ScIn2Sn (P4/mmm), NM calculation
functional: r²SCAN
density: 7.02 g/cc
atomization energy per atom: 3.37 eV per atom
Fermi-level density of states: 0.45 per eV per atom